Simulation summary

We ran DFT (r2SCAN) on Ge4As3PSe4 (No. 1) (remark: doubtful: it includes the strain energy of another functional's geometry) and found that its excess enthalpy over a mechanical mixture of C2/m GeAsSe and C2/m GePSe is 3.176 meV atom⁻¹.